Computed values

compound; symmetry; system; theory; remark; result
In3Ga2As3Sb2; Imm2; -; DFT (r2SCAN); -; ΔH_f -0.3 eV/atom
B33 HfPt; Cmcm, No. 63; -; mBEEF; -; density of states within about 0.4 eV of the Fermi energy 0.462 states/eV per atom
Fe2Pd2Ni3Pt3; P1, No. 1; -; PET-OMat-S (machine-learned potential); -; bulk modulus K 105 GPa
D03 Fe3Si; -; Ir substituting for Si, substitution level 1/8; PET-OMat-S (machine-learned potential); -; substitution energy 1.7 eV
SrPdF6; R-3m; -; HISS; -; calculated band gap E_g 5.5 eV
Mo2P3As; Cm; (010) surface, 9.4 Å film; BEEF-vdW; doubtful: it includes the strain energy of another functional's geometry; γ_surf 2.2 J/m^2
Y4C5; Pbam; Si substituting for C (site 3 of 3), 1 in 20; DFT-PBEsol; -; substitution energy 1.7 eV
Li2CuO2; C2/m, No. 12; N substituting for O, substitution level 1/12; DFT (r2SCAN); -; substitution energy 4.3 eV
β-WP2; -; Li substituting for W, substitution level 1/12; vdW-DF-cx; -; density of states within about 0.4 eV of the Fermi energy 0.223 states/eV per atom
Ti2AgAl3; Cmmm; -; DFT (LDA); -; bulk modulus K 127 GPa
MgCdSn2F12; I4/mmm; -; DFT (LDA); doubtful: it includes the strain energy of another functional's geometry; energy relative to the composition-weighted average of MgSnF6 and CdSnF6 in their P4/mmm forms -1.517 meV atom⁻¹
WSnS3Se; Imm2; (110) surface, 5.1 Å film; mBEEF; -; work function φ 5.4 eV
InSb2Te4; R-3m, No. 166; two-dimensional (2D) nanosheet, 1 layer thick; MS-PBEl; doubtful; density of states within about 0.2 eV of the Fermi energy 0.514 states/eV per atom
CoFCl; -; sheet; DFT (r2SCAN); doubtful: it relaxed to a cell whose proportions differ from the given one's by over 8%; EA 5.0 eV
NbCo4Ni; F-43m, No. 216; neutral Nb on the Ni site, 24-atom supercell; HISS; doubtful; cell spin magnetic moment 32.2 μB
zinc blende BN; -; Pb substituting for B, substitution level 1/27; rSCAN; -; "cell spin magnetic moment 1 μB; maximum local spin moment 0.144 μB"
Sr2CaZn9; C2/m, No. 12; -; DFT (r2SCAN); -; closest atom–atom distance 2.593 Å
purple plague (AuAl2); Fm-3m, No. 225; Ge substituting for Au, substitution level 1/8; MACE-MPA-0 (machine-learned potential); -; substitution energy 1.4 eV
GaAl5P6; P31m, No. 157; neutral missing P atom (site 1 of 3), 36-atom supercell; DFT (r2SCAN); -; "average nearest-neighbor outward relaxation at the defect site -0.167 Å; maximum host-atom displacement 0.249 Å"
La3PtCu; C2/m; -; DFT-PBEsol; -; cell volume per atom 27 Å^3/atom
Hf2Co6B; -; (111) slab, ~9 Å thick, indexed on the ordered crystal's axes; hybrid DFT (HSE06); doubtful; work function φ 4.3 eV
Cd5SSe4; Cm; -; DFT (r2SCAN); -; "length of lattice vector a 14.28 Å; unit cell dimension b 4.305 Å; c 10.54 Å"
ZnInGa; P-1, No. 2; -; SOGGA11; -; density of states within about 0.4 eV of the Fermi energy 0.375 states/eV per atom
AuCu2; I4/mmm, No. 139; -; DFT (r2SCAN); -; "length of lattice vector a 3.084 Å; c 8.538 Å"
Fr2PtTe2; Immm; neutral Fr interstitial, 35-atom cell; r²SCAN+rVV10; -; "calculated largest energy gap near the Fermi level 1.141 eV; calculated E_LUMO − E_HOMO 0.000 eV"
Mn2Pd3Ag6; C2/m; -; WC; -; "density of states within about 0.4 eV of the Fermi energy 0.387 states/eV per atom; spin polarization near E_F -27.31 %; maximum local spin moment 4.159 μB"
zinc blende BeS; F-43m, No. 216; Sb substituting for Be, substitution level 1/16; PBEsol+D3; doubtful: the moment doesn't fit the electron count, so bands are partly filled on this k-mesh; "cell spin magnetic moment 0.778 μB; maximum local spin moment 0.131 μB"
Hf2NiZnN; P4/nmm, No. 129; (1 0 0) slab, 11.9 Å thick; DFT (r2SCAN); -; γ_surf 1.7 J/m^2
A15 V3Al; -; Hg substituting for Al, substitution level 1/8; DFT-PBEsol; -; "density of states within about 0.4 eV of the Fermi energy 1.408 states/eV per atom; cell spin magnetic moment 0.000 μB; maximum local spin moment 0.000 μB"
HfMoGe; Pnma, No. 62; -; HSE12s; -; density of states within about 0.4 eV of the Fermi energy 0.331 states/eV per atom
SnGe3STe3; Pm, No. 6; P substituting for Te (next to 6 Ge), substitution level 1/12; hybrid DFT (HSE06); -; calculated E_LUMO − E_HOMO 0.000 eV
SrHfB2C2; P-3m1; -; DFT (LDA); -; density of states within about 0.4 eV of the Fermi energy 0.186 states/eV per atom